crystal, space group, system, method, remark, result
gas-phase protolysis Ti(CH3)2Cp2 + HCOOH → Ti(HCOO)(CH3)Cp2 + CH4, -, -, transition-state theory with Eckart tunneling on ωB97M-V//ωB97X-D3(BJ), this method missed its lab check on rates, common logarithm of the limiting high-pressure reaction probability per collision at 100 °C -11.2; common logarithm of the limiting high-pressure reaction probability per collision at 200 °C -10.2; common logarithm of the limiting high-pressure reaction probability per collision at 300 °C -9.4; common logarithm of the limiting high-pressure reaction probability per collision at 400 °C -8.9
"hydroxylated m-HfO2(-111) surface (OH coverage: 2.3 nm⁻² terminal, 2.3 nm⁻² bridging)", -, "band of the bend of OH bonded to two Hf (the 3rd highest in wavenumber of 7 such; 2 modes per cell) at the reacting site before the step O-H* + O-Hf(OH)3* → (O)2Hf(OH)2* + H2O (earlier: HfCl4 binds at O-H and loses Cl as HCl, then H2O replaces the grafted group's Cl with OH, releasing HCl (three times)), 1.3 nm² cell", DFT-PBEsol, such values missed their lab check in r2SCAN+rVV10, intensity-weighted centroid of the harmonic frequencies 816 1/cm
an extra O atom in amorphous Ti38B25N37, -, "mean over cells, without zero-point energy", RPBE on rescaled r2SCAN geometries, "not checked against measurements; a cell of the glass isn't fully settled; a most stable site has a host atom moved to another place, and a lower one may have been missed; a site's energy may be too low, if the glass itself settled; a learned potential made the glass", "solution energy Es per dissolved atom at the energetically preferred site, from O2 gas (spin S = 1) -3.97 eV"
"freestanding Hf0.5Zr0.5O2 membrane with (101) faces and 8 cation layers, derived from the polar oIII polymorph (Pca2_1)", -, "polar axis c, Hf and Zr in alternate planes, with 1 × (O²⁻ added on the positive face and O²⁻ taken off on the negative face) per 37 Å² cell", HSE06 on r2SCAN+rVV10 geometries, not checked against measurements; includes the effect of the field from its faces' net charge; the bare film is only metastable; it may have no barrier to the lower form; only metastable, "reaction energy ΔEr for placing charges on the bare slab's two surfaces (per pair, exothermic if negative) 0.877 eV"
vapor-phase oxidative addition (OA) step Pt(CH3)2(CO)2 + SiH2Cl2 → PtH(SiHCl2)(CH3)2(CO)2, -, -, ωB97M-V//ωB97X-D3(BJ), -, Eckart tunneling correction factor for the highest transition state at 100 °C 1; Eckart tunneling correction factor for the highest transition state at 200 °C 1; Eckart tunneling correction factor for the highest transition state at 300 °C 1; Eckart tunneling correction factor for the highest transition state at 400 °C 1
gaseous CoI(CO), -, name: carbonyliodocobalt, G0W0@ωB97X-D3(BJ)//ωB97X-D3(BJ), not checked against measurements, "vertical ionization energy from occupied level 13 (counted from the HOMO, degenerate levels as one) 17.3 eV; vertical ionization energy from occupied level 14 (counted from the HOMO, degenerate levels as one) 20.0 eV; vertical ionization energy from occupied level 15 (counted from the HOMO, degenerate levels as one) 20.0 eV; vertical ionization energy from occupied level 16 (counted from the HOMO, degenerate levels as one) 20.3 eV; vertical ionization energy from occupied level 17 (counted from the HOMO, degenerate levels as one) 36.3 eV"
polar orthorhombic (Pca21) ZrO2 with La on 12.5% of the cation sites and Mo on 6.25% of the cation sites, -, "stress-free, one quasi-random Zr26La4Mo2O64 cell", DFT-PBEsol, not checked against measurements, lattice constant a 5.335 Å; unit-cell edge b 5.132 Å; cell length c 5.145 Å
wurtzite GaN, P63mc, "Mn on Ga's site next to a vacancy of N, charge 0, spin 5/2, about Cs symmetry, nucleus: Mn with 3 N at 2.06 Å, part of the defect and with the most spin", r2SCAN on HSE06 geometries, -, spin-up minus spin-down electron count in the atom's Voronoi cell 4.465 electrons